{"compound": "W2Mo2Te3S3Se2", "space_group": "Pm", "method": "optB88-vdW", "average electron effective mass [m_e]": 0.68}